formula  space group  case  method  remark  result
hcp iron  -  -  DFT (PBEsol)  -  lowest Γ-point phonon frequency excluding acoustic modes (imaginary reported as negative) 246.3 cm-1
FeNiB  Ima2  -  PET-OMat-S (machine-learned potential)  -  incompressibility 239 GPa
TaNb<sub>3</sub>O<sub>8</sub>  Cmmm  (001) plane strained biaxially by +2%  SCAN  -  DOS near E<sub>F</sub> (about ±0.4 eV) 0.390 states/eV per atom
Pb<sub>2</sub>HfTiO<sub>6</sub>  Pmm2  -  MACE-MPA-0 (machine-learned potential)  without LO-TO splitting  highest optical phonon frequency at Γ 690 cm-1